At the rev-vdW-DF2 level, Hf$_2$Sn$_2$S$_5$Se$_3$ (Pm) shows a volume of 24 Å³/atom.
According to PET-OMat-S (machine-learned potential), In2PSb (P3m1) has a volume of 31 Å³/atom.
According to MACE-MPA-0 (machine-learned potential), SrLaGaO4 (I4mm) has a volume of 14 Å³/atom.
At the PBEsol level, TiSn$_3$S$_4$Te$_3$Se (Cm) shows a volume of 26 Å³/atom.